Simulation summary

We ran scalar-relativistic CCSD(T) on a neutral B atom interacting with a neutral In atom in vacuum (energies in the center-of-mass system, collision at zero impact parameter, lowest state found) (remark: not checked against measurements) and found that its closest-approach distance at 1 eV is 1.693 Å, its closest-approach distance at 3 eV is 1.573 Å, its closest-approach distance at 10 eV is 1.353 Å, its closest-approach distance at 30 eV is 1.096 Å, its closest-approach distance at 100 eV is 0.821 Å and its closest-approach distance at 300 eV is 0.609 Å. We ran scalar-relativistic MP2 on a neutral Ti atom interacting with a neutral Sn atom in vacuum (energies in the center-of-mass system, collision at zero impact parameter, lowest state found) (remark: not checked against measurements) and found that its closest-approach distance at 1 eV is 1.920 Å, its closest-approach distance at 3 eV is 1.850 Å, its closest-approach distance at 10 eV is 1.663 Å, its closest-approach distance at 30 eV is 1.414 Å, its closest-approach distance at 100 eV is 1.116 Å and its closest-approach distance at 300 eV is 0.845 Å. When an isolated pair of neutral Na and Ta atoms (lowest electronic state found, head-on collision, by centre-of-mass energy) is calculated with scalar-relativistic Hartree-Fock (remark: not checked against measurements; lacks spin-orbit coupling, which matters here), the closest-approach distance at 1 eV is 2.384 Å, the closest-approach distance at 3 eV is 2.016 Å, the closest-approach distance at 10 eV is 1.591 Å, the closest-approach distance at 30 eV is 1.293 Å and the closest-approach distance at 100 eV is 0.991 Å. We ran scalar-relativistic r2SCAN on a neutral Cr atom interacting with a neutral Y atom in vacuum (energies in the center-of-mass system, collision at zero impact parameter, lowest state found) (remark: not checked against measurements) and found that its closest-approach distance at 1 eV is 1.809 Å, its closest-approach distance at 3 eV is 1.672 Å, its closest-approach distance at 10 eV is 1.480 Å, its closest-approach distance at 30 eV is 1.267 Å, its closest-approach distance at 100 eV is 1.020 Å and its closest-approach distance at 300 eV is 0.803 Å. When a neutral Cr atom interacting with a neutral Hf atom in vacuum (energies in the center-of-mass system, collision at zero impact parameter, lowest state found) is calculated with scalar-relativistic ωB97M-V (remark: not checked against measurements), the closest-approach distance at 300 eV is 0.832 Å, the closest-approach distance at 1000 eV is 0.623 Å and the closest-approach distance at 3000 eV is 0.4497 Å. We ran scalar-relativistic r2SCAN on a neutral Sc atom interacting with a neutral Tc atom in vacuum (energies in the center-of-mass system, collision at zero impact parameter, lowest state found) (remark: not checked against measurements) and found that its closest-approach distance at 300 eV is 0.800 Å, its closest-approach distance at 1000 eV is 0.578 Å and its closest-approach distance at 3000 eV is 0.3973 Å. When a neutral La atom interacting with a neutral Hg atom in vacuum (energies in the center-of-mass system, collision at zero impact parameter, lowest state found) is calculated with scalar-relativistic PBE0 (remark: not checked against measurements), the closest-approach distance at 1000 eV is 0.784 Å and the closest-approach distance at 3000 eV is 0.577 Å. When a neutral Cl atom interacting with a neutral Cs atom in vacuum (energies in the center-of-mass system, collision at zero impact parameter, lowest state found) is calculated with scalar-relativistic MP2 (remark: not checked against measurements), the closest-approach distance at 1000 eV is 0.595 Å and the closest-approach distance at 3000 eV is 0.401 Å. When a neutral Ca atom interacting with a neutral Hf atom in vacuum (energies in the center-of-mass system, collision at zero impact parameter, lowest state found) is calculated with scalar-relativistic PBE0 (remark: not checked against measurements; lacks spin-orbit coupling, which matters here), the closest-approach distance at 1 eV is 2.273 Å, the closest-approach distance at 3 eV is 1.973 Å, the closest-approach distance at 10 eV is 1.657 Å, the closest-approach distance at 30 eV is 1.376 Å and the closest-approach distance at 100 eV is 1.081 Å. When a neutral Zn atom interacting with a neutral Os atom in vacuum (energies in the center-of-mass system, collision at zero impact parameter, lowest state found) is calculated with scalar-relativistic ωB97M-V (remark: not checked against measurements; lacks spin-orbit coupling, which matters here), the closest-approach distance at 1 eV is 2.060 Å, the closest-approach distance at 3 eV is 1.886 Å, the closest-approach distance at 10 eV is 1.634 Å, the closest-approach distance at 30 eV is 1.381 Å and the closest-approach distance at 100 eV is 1.107 Å. When a neutral Ne atom interacting with a neutral Tl atom in vacuum (energies in the center-of-mass system, collision at zero impact parameter, lowest state found) is calculated with scalar-relativistic r2SCAN (remark: not checked against measurements; lacks spin-orbit coupling, which matters here), the closest-approach distance at 1 eV is 2.125 Å, the closest-approach distance at 3 eV is 1.850 Å, the closest-approach distance at 10 eV is 1.552 Å, the closest-approach distance at 30 eV is 1.291 Å and the closest-approach distance at 100 eV is 1.012 Å. When a neutral Be atom interacting with a neutral Hg atom in vacuum (energies in the center-of-mass system, collision at zero impact parameter, lowest state found) is calculated with scalar-relativistic LDA (remark: not checked against measurements), the closest-approach distance at 1 eV is 1.852 Å, the closest-approach distance at 3 eV is 1.649 Å, the closest-approach distance at 10 eV is 1.371 Å, the closest-approach distance at 30 eV is 1.102 Å, the closest-approach distance at 100 eV is 0.831 Å and the closest-approach distance at 300 eV is 0.605 Å.